Simulation summary

At the r2SCAN level, a V_O in a TaN(001)-electrode stack of amorphous Al₂O₃ (3.9 Å from the electrode's outer plane at interface 1, in the amorphous Al2O3, at a site bonded to 4 Al, 8.0×10¹³ per cm²) (remark: one site in one model; includes another atom's leaving its site) shows a number of Bader electrons that the electrode gains from the defect of -0.02 and a shortest distance across the vacancy, Al-Al of 2.84 Å.
According to LAK, Y on Al's site in a stack of amorphous Al2O3 between Mo(110) electrodes (2.7 Å from the electrode's outer plane at interface 1, at a site bonded to 4 O, 8.9×10¹³ per cm²) (remark: one site in one model) has a number of Bader electrons that the electrode gains from the defect of -0.35 and a Bader charge of the Y atom of 2.19 e.
At the HSE06 level, N_O in the TiN(001)–m-HfO₂(010)–TiN(001) capacitor stack with 7.5 surplus O per nm² (1.5 Å from the electrode's outer plane at interface 1, at a site bonded to 1 Hf + 1 Ti, 9.4×10¹³ per cm²) (remark: one site in one model) shows a number of Bader electrons that the electrode gains from the defect of -0.43 and a Bader charge of the N atom of -1.47 e.
According to PBEsol, interstitial C in a stack of orthorhombic Hf0.5Zr0.5O2 between TiN(111) electrodes with 5.6 more O per nm² (1.4 Å from the electrode's outer plane at interface 1, 6.3×10¹³ per cm²) (remark: one site in one model; the defect moves or rebonds away from this site) has a number of Bader electrons that the electrode gains from the defect of -0.55 and a Bader charge of the C atom of -1.87 e.
At the PBEsol level, H on O's site in a stack of amorphous HfO2 between TaN(001) electrodes (1.7 Å from the electrode's outer plane at interface 1, at a site bonded to 3 Hf + 1 Ta, 8.0×10¹³ per cm²) (remark: one site in one model) shows a number of Bader electrons that the electrode gains from the defect of 0.47 and a Bader charge of the H atom of -0.59 e.
According to HSE06, O interstitial in an Ru(0001)-electroded amorphous Al₂O₃ stack (1.4 Å from the electrode's outer plane at interface 2, 10.5×10¹³ per cm²) (remark: one site in one model; run without spin) has a number of Bader electrons that the electrode gains from the defect of -1.05 and a Bader charge of the O atom of -1.34 e.
According to LAK, an O vacancy in a stack of amorphous HfO2 between Pt(111) electrodes (2.1 Å from the electrode's outer plane at interface 1, at a site bonded to 2 Hf + 1 Pt, 9.9×10¹³ per cm²) (remark: one site in one model; run without spin) has a number of Bader electrons that the electrode gains from the defect of 0.97.
At the PBEsol level, N interstitial in an Ru(0001)-electroded amorphous HfO₂ stack (1.0 Å from the electrode's outer plane at interface 1, 10.5×10¹³ per cm²) (remark: one site in one model) shows a number of Bader electrons that the electrode gains from the defect of -1.01 and a Bader charge of the N atom of -1.12 e.
At the LAK level, the Si site occupied by Nb in a stack of amorphous SiO₂ between two Ru(0001) contacts with an extra 1.1 O per nm² (2.5 Å from the electrode's outer plane at interface 1, at a site bonded to 4 O, 10.5×10¹³ per cm²) (remark: one site in one model) shows a number of Bader electrons that the electrode gains from the defect of 0.38 and a Bader charge of the Nb atom of 2.62 e.
According to HSE06, a substitutional hydrogen defect (H_O) in a junction of orthorhombic Hf₀.₅Zr₀.₅O₂ between two W(001) slabs (1.9 Å from the electrode's outer plane at interface 1, at a site bonded to 2 Hf + 1 W, 7.5×10¹³ per cm²) (remark: one site in one model) has a number of Bader electrons that the electrode gains from the defect of 0.34 and a Bader charge of the H atom of -0.66 e.
According to r2SCAN, Ti on Zr's site in a stack of monoclinic ZrO2(010) between TiN(001) electrodes with 5.5 more O per nm² (3.1 Å from the electrode's outer plane at interface 1, in the monoclinic ZrO2, at a site bonded to 7 O, 9.2×10¹³ per cm²) (remark: one site in one model) has a number of Bader electrons that the electrode gains from the defect of -0.10, a length of the Ti atom's shortest bond, to O of 1.88 Å and a Bader charge of the Ti atom of 2.33 e.
According to LAK, F_O in the W(110)/a-HfO₂/W(110) stack (2.1 Å from the electrode's outer plane at interface 1, at a site bonded to 1 Hf + 3 W, 8.8×10¹³ per cm²) (remark: one site in one model; the defect moves or rebonds away from this site) has a number of Bader electrons that the electrode gains from the defect of 0.54 and a Bader charge of the F atom of -0.82 e.
According to LAK, a vacancy on an O site in a stack of (010)-oriented monoclinic HfO₂ between Mo(110) electrodes, enriched by 5.6 O atoms per square nanometre (4.3 Å from the electrode's outer plane at interface 2, in the monoclinic HfO2, at a site bonded to 4 Hf, 9.4×10¹³ per cm²) (remark: one site in one model; only metastable here; unstable Bader basins) has a number of Bader electrons that the electrode gains from the defect of 0.03.
At the r2SCAN level, N on O's site in a stack of amorphous HfO2 and amorphous SiO2 between TiN(001) electrodes with 1.7 more O per nm² (2.0 Å from the electrode's outer plane at interface 1 (with the amorphous HfO2), at a site bonded to 2 Hf + 1 Ti, 8.6×10¹³ per cm²) (remark: one site in one model) shows a number of Bader electrons that the electrode gains from the defect of -0.34, a length of the N atom's shortest bond, to Ti of 1.89 Å and a Bader charge of the N atom of -1.58 e.
At the LAK level, an interstitial F atom in a stack of amorphous Al₂O₃ between two W(110) electrodes, with 6.2 excess O atoms per nm² (1.8 Å from the electrode's outer plane at interface 1, 8.8×10¹³ per cm²) (remark: one site in one model; unstable Bader basins) shows a number of Bader electrons that the electrode gains from the defect of -0.62 and a Bader charge of the F atom of -0.83 e.
At the r2SCAN level, oxygen vacancy in TiN(001)/a-Ta₂O₅/TiN(001) stack with 5.2 extra O atoms per nm² (4.4 Å from the electrode's outer plane at interface 1, in the amorphous Ta2O5, at a site bonded to 2 Ta, 8.6×10¹³ per cm²) (remark: one site in one model; includes another atom's leaving its site) shows a number of Bader electrons that the electrode gains from the defect of 0.81 and a shortest distance across the vacancy, Ta-Ta of 5.78 Å.